Calculated properties

r2SCAN+rVV10 predicts that the etch step (*Ge)2(*GeF)GeF → (*Ge)2GeF2 + *Ge (F moving from its neighbour; once the site has reacted with 1 F2) on bare Ge(100)-p(2×2) buckled-dimer surface (surface unit cell of 1.28 nm²) has a length of the new Ge-F bond in the product of 1.74 Å.